[PBEsol on r²SCAN geometries] Cl-passivated 2×1 Si(100) surface with each dimer atom capped by a single Cl, one impact of a neutral 50 eV Xe atom, impinging along the normal, aimed 0.1 Å from the highest Si, with the line 0.75 Å from an Cl atom 1.9 Å over the top and 0.10 Å from an Si atom in the top level, surface at 0 K, at maximum projectile force (remark: not checked against measurements; one trajectory, not a mean): potential energy V (zero for the slab at rest with the projectile far away) = 10.53 eV
[PBEsol on r²SCAN geometries] bare Ru(0001), one impact of a neutral 35 eV Ar atom, incident along the normal, aimed at a point 0.1 Å from the highest Ru atom, on a line that passes 0.10 Å from Ru at the top and 1.48 Å from Ru 2.0 Å below the top, slab at 0 K, at the moment of the greatest force on the projectile (remark: not checked against measurements; one trajectory, not a mean): potential energy V (zero for the slab at rest with the projectile far away) = 25.00 eV
[r²SCAN+rVV10 on r²SCAN geometries] (2×1) O overlayer of 0.5 ML coverage on Mo(110), O in threefold hollows, one impact of a neutral 25 eV Ar atom, normal-incidence trajectory aimed 0.1 Å off the highest atom (O), 0.10 Å from O at height 1.1 Å above the top and 1.65 Å from top-level Mo, slab at 0 K, at the moment the force on the projectile is greatest (remark: not checked against measurements; one trajectory, not a mean): potential energy V (zero for the slab at rest with the projectile far away) = 11.29 eV
[PBEsol on r²SCAN geometries] hydroxylated monoclinic HfO2(-111), with 2.3 terminal OH, 2.3 bridging OH and 2.3 H2O per nm², one impact of a neutral 50 eV Ar atom, incident along the normal, aimed at a point 0.1 Å from the highest Hf atom, on a line that passes 1.78 Å from O 1.0 Å below the top and 0.10 Å from Hf 2.1 Å below the top, slab at 0 K, at the moment of the greatest force on the projectile (remark: not checked against measurements; the pseudopotentials make the closest collision's repulsion too high; one trajectory, not a mean): potential energy V (zero for the slab at rest with the projectile far away) = 39.43 eV
[RPBE on r²SCAN geometries] clean Cu(111) dosed with 9.1 Cl atoms per nm², one impact of a neutral 35 eV Ar atom, θ_i = 0°, aim point 0.1 Å off the centre of the largest gap between the top atoms, impact parameters 0.09 Å to Cu (0.5 Å below the top) and 1.39 Å to Cu (2.5 Å below the top), T = 0 K, at the instant of maximum force on the projectile (remark: not checked against measurements; one trajectory, not a mean): potential energy V (zero for the slab at rest with the projectile far away) = 24.05 eV
[r²SCAN+rVV10 on r²SCAN geometries] free-standing single-layer hexagonal BN, one impact of a neutral 5 eV H atom, incident along the normal, aimed at a point 0.1 Å from the highest B atom, on a line that passes 0.10 Å from B at the top and 1.38 Å from N at the top, slab at 0 K, at the moment of the greatest force on the projectile (remark: not checked against measurements; one trajectory, not a mean): potential energy V (zero for the slab at rest with the projectile far away) = 4.77 eV
[DFT (r2SCAN)] bare Si0.5Ge0.5(100), with buckled dimers (p(2×2)), one impact of a neutral 35 eV Ar atom, incident along the normal, aimed at a point 0.1 Å from the middle of the widest gap between the top atoms, on a line that passes 0.51 Å from Ge 2.9 Å below the top and 1.52 Å from Ge 4.3 Å below the top, slab at 0 K, at the moment of the greatest force on the projectile (remark: not checked against measurements; one trajectory, not a mean): potential energy V (zero for the slab at rest with the projectile far away) = 21.07 eV
[RPBE on r²SCAN geometries] non-crystalline SiO2 with Si-CH3 groups at 4.1 per nm², one impact of a neutral 15 eV Ar atom, θ_i = 0°, aim point 0.1 Å off the centre of the largest gap between the top atoms, impact parameters 1.83 Å to O (1.7 Å below the top) and 1.53 Å to O (2.5 Å below the top), T = 0 K, at the instant of maximum force on the projectile (remark: not checked against measurements; one trajectory, not a mean; a learned potential made the glass): potential energy V (zero for the slab at rest with the projectile far away) = 7.84 eV
[RPBE on r²SCAN geometries] rearranged form of bare β-Si3N4(0001), one impact of a neutral 35 eV Ar atom, incident along the normal, aimed at a point 0.1 Å from the highest Si atom, on a line that passes 0.10 Å from Si 0.6 Å below the top and 1.66 Å from N at the top, slab at 0 K, at the moment of the greatest force on the projectile (remark: not checked against measurements; one trajectory, not a mean): potential energy V (zero for the slab at rest with the projectile far away) = 20.35 eV